| Crystal | Space group | Theory | Remark | Formation energy [eV/atom] |
|---|---|---|---|---|
| Cd5MgS3Se3 | P3m1 | SevenNet-l3i5 (machine-learned potential) | - | -0.74 |
| BaPd$_3$Ge | Imma, no. 74 | vdW-DF-cx | doubtful: it includes the strain energy of another functional's geometry | -0.61 |
| ZrCu$_4$Mg | F$\bar{4}$3m, no. 216 | HSE06 | - | -0.11 |
| Ir7In | Fm-3m | r²SCAN+rVV10 | doubtful: it includes the strain energy of another functional's geometry | 0.01 |
| CsNbO$_3$ (cesium niobate) | R3m, no. 160 | mBEEF | - | -2.59 |
| In$_2$Sc$_3$Ga$_2$N$_7$ | I4mm, no. 107 | r2SCAN | - | -0.92 |
| CuPS$_3$ | P$\bar{1}$, no. 2 | PET-MAD-S 1.6 (machine-learned potential) | - | -0.17 |
| ZnSnO$_3$ (zinc metastannate) | Amm2, no. 38 | r2SCAN | - | -1.47 |
| Na₅CoSeO₂ | P4/mmm | HSE06 | doubtful: it includes the strain energy of another functional's geometry | -1.27 |
| KNi$_2$Se$_2$ | I4/mmm, no. 139 | PBEsol | - | -0.53 |
| Sr6SnO8 | Fm-3m | N12 | - | -2.48 |
| TaNiCu$_2$ | Pmmn, no. 59 | OFR2 | doubtful: it includes the strain energy of another functional's geometry | -0.07 |
| Cu₂ScAlSe₄ | I4̄2m | PBEsol | - | -0.77 |
| B6NSb5 | Pmm2 | PBEsol | - | 0.47 |
| Cs₂PtCl₄IBr | I4mm | revTPSS | doubtful: it includes the strain energy of another functional's geometry | -1.21 |
| Sr$_3$GeH$_2$ | Cmcm, no. 63 | r²SCAN+rVV10 | - | -0.63 |